Computed values

silver titanium germanide AgTiGe (space group P-62m), (10-10) face, 17.5 Å thin film
functional: GGA-PBE
density of states within about 0.2 eV of the Fermi level: 0.863 states/eV per atom
spin polarisation near the Fermi level: -3.54 %
largest spin moment on one atom: 0.589 μB

B20 PtAl (space group P213)
functional: GGA-PBE
volume: 14.9 Å³/atom

CdHgSSe (space group R3m), (11-20) surface, 8.4 Å film
functional: HSE
ionization potential: 6.12 eV

Sb2Te3, freestanding sheet
functional: HSE
calculated widest gap near the Fermi level: 1.076 eV
calculated gap between filled and empty levels: 1.076 eV

Sn2Sb2Se5 (010) surface (space group Cm), 5.9 Å thin film
functional: DFT-LDA
calculated smallest direct gap: 1.107 eV

magnesium zinc oxide Mg5Zn2O7 (space group C2/m), neutral O vacancy defect (next to 5 Mg and 1 Zn), 56-atom cell, μ_i = μ_i(pure element)
functional: MACE-MPA-0 (machine-learned potential)
formation energy: 6.53 eV

Al2AsSb (space group Cm)
functional: r²SCAN
lattice constant a: 7.262 Å
lattice constant b: 4.193 Å
lattice constant c: 13.94 Å
density: 3.983 g/cm³
mean distance to the nearest neighbour: 2.529 Å
mean distance from Al to its 4 nearest neighbours: 2.571 Å

SrBa3Li2Na2H12 (space group P-4m2)
functional: r²SCAN+D3(BJ)
remark: doubtful: it includes the strain energy of another functional's geometry
energy of mixing from NaLiBa2H6 and NaLiSr2H6 in the Fm-3m structure: 3.386 meV/atom